Computed values

Si2N2O (No. 36), silicon–oxygen divacancy, charge -1, spin 1/2, about C1 symmetry, nucleus: N with 2 Si at 1.63 Å, 2.98 Å from the atom with the most spin; r2SCAN on HSE06 geometries (remark: in a test radical the isotropic part was over 25% off the all-electron value); isotropic hyperfine parameter A_iso of ¹⁴N 22.0 MHz; ¹⁴N anisotropic hyperfine constant b (A∥ = a + 2b) 4.03 MHz
beta-Si3N4, substitutional Y on the Si site, charge 0, spin 1/2, about Cs symmetry, nucleus: N with 2 Si at 1.73 Å and 1 Y at 2.17 Å, with the most spin; DD-PBE0 on HSE06 geometries; isotropic hyperfine parameter A_iso of ¹⁴N 21.4 MHz; ¹⁴N anisotropic hyperfine constant b (A∥ = a + 2b) 33.8 MHz; ¹⁴N nuclear quadrupole coupling constant 4.92 MHz; spin-up minus spin-down electron count in the atom's Voronoi cell 0.691 electrons
GaN, Ga vacancy adjacent to substitutional Fe on the Ga site, charge -2, spin 3, about C1 symmetry, nucleus: N with 1 Fe at 1.84 Å and 2 Ga at 1.86 to 1.87 Å, 1.84 Å from the atom with the most spin; HSE06; isotropic hyperfine parameter A_iso of ¹⁴N 5.96 MHz; ¹⁴N anisotropic hyperfine constant b (A∥ = a + 2b) 1.21 MHz; spin-up minus spin-down electron count in the atom's Voronoi cell 0.346 electrons; integrated s spin density inside the atomic PAW sphere 0.015 electrons; integrated p spin density inside the atomic PAW sphere 0.219 electrons
AlN, Al vacancy adjacent to substitutional O on the N site, charge -1, spin 1/2, about C1 symmetry, nucleus: N with 4 Al at 1.89 to 1.90 Å, 2.9 Å from the atom with the most spin; HSE06; isotropic hyperfine parameter A_iso of ¹⁴N 3.63 MHz; ¹⁴N anisotropic hyperfine constant b (A∥ = a + 2b) 2.37 MHz; ¹⁴N nuclear quadrupole coupling constant -0.06 MHz; spin-up minus spin-down electron count in the atom's Voronoi cell 0.039 electrons; integrated s spin density inside the atomic PAW sphere 0.002 electrons; integrated p spin density inside the atomic PAW sphere 0.030 electrons
cubic BN, interstitial N, charge +1, spin 1, about D2d symmetry, nucleus: N with 1 N at 1.24 Å and 2 B at 1.49 Å, part of the defect and with the most spin, mean of 2 alike; HSE06; isotropic hyperfine parameter A_iso of ¹⁴N 13.1 MHz; ¹⁴N anisotropic hyperfine constant b (A∥ = a + 2b) 18.7 MHz; ¹⁴N nuclear quadrupole coupling constant -1.55 MHz; EFG asymmetry parameter η 0.56; spin-up minus spin-down electron count in the atom's Voronoi cell 0.738 electrons; integrated s spin density inside the atomic PAW sphere 0.019 electrons